DFT results

crystal	system	theory	remark	result
migration of the F atom deeper into tetragonal MoSi2 at its Si-terminated (112) surface	initial state: most stable subsurface site down to 2.15 Å, final state: most stable site 2.15–4.3 Å deep, moving atom: the most weakly adsorbed of 8 F per cell (9.7 nm⁻²), others remain adsorbed	BEEF-vdW on rescaled rev-vdW-DF2 geometries	not checked against measurements; a whole plane shifted sideways, so it may depend on the slab's size; a lower route may have been missed	overall energy barrier without zero-point correction 1.28 eV
non-crystalline In–Ga–Zn oxide with [In]:[Ga]:[Zn] = 10:1:1	O atom (bonded to 4 In; 2.46 Å from the defect) at an O vacancy (charge +2; the missing O was bonded to 3 In; nearest metals In at 1.8 Å, In at 2.4 Å, In at 2.5 Å, In at 3.2 Å and In at 3.3 Å)	r²SCAN	not checked against measurements; a learned potential made the glass; without the cell's charged background, about 0.2 eV higher per unit of positive charge; with the core hole its sign may differ	initial-state O 1s binding energy relative to the average for oxygen in the defect-free film 0.01 eV; ΔEB(O 1s, initial state) with respect to the same site in the defect-free cell 0.35 eV
H3PO4-assisted hydrolysis of the Si–Si bond in the silicon cluster model SiH2F-SiH3 in aqueous solution	with 3 extra explicit water molecules and 1 M etchant, via an associative route	LC-ωPBE-D3(BJ)/SMD//B3LYP-D4	this method missed its lab check; in ωB97M-V/SMD it lies below a neighboring minimum, so is no barrier from that side	Gibbs free energy change at 25 °C from the separated reactants to the third transition state (2 H transfers) 102.0 kJ mol⁻¹
bare (-111) surface of monoclinic HfO2	I atom (in I3Ti; bonded to Ti, and to Hf of the surface) of reacted TiI4 (split into I3Ti (on Hf and O) and I (on Hf)), adsorbate coverage of 0.76 per nm²	r2SCAN+rVV10	other products may be lower	d_I-Ti 2.75 angstrom; iodine–hafnium bond distance to the surface 3.09 angstrom; perpendicular height above the outermost heavy atom of the adsorbate-free substrate 1.7 angstrom